When Sc2InAl3N6 (space group P-3m1, #164) is calculated with PBEsol, the elastic Debye temperature θ_D is 833.2 K.